When the gas-phase dissociative electron attachment e⁻ + SnMe(NH2) → Sn(NH2)⁻ + CH3 is calculated with CCSD(T)//ωB97X-D3(BJ) (remark: not checked against measurements), the thermochemical threshold energy at 0 K is 1.87 eV. When the gas-phase ion-pair formation e⁻ + ZnMe(CH2SiMe3) → ZnMe⁻ + CH2SiMe3⁺ (rearranged) + e⁻ is calculated with r2SCAN-D4//ωB97X-D3(BJ) (remark: not checked against measurements), the thermochemical threshold energy at 0 K is 8.82 eV. When the gas-phase dissociative ionization e⁻ + GeMe2I → GeMe2 + I⁺ + 2 e⁻ is calculated with r2SCAN-D4//ωB97X-D3(BJ) (remark: not checked against measurements; a structure keeps a stray imaginary mode), the thermochemical threshold energy at 0 K is 12.53 eV. When the gas-phase dissociative electron attachment e⁻ + NbI4 → NbI3 + I⁻ is calculated with PBE0-D3(BJ)//ωB97X-D3(BJ) (remark: not checked against measurements), the thermochemical threshold energy at 0 K is -0.11 eV.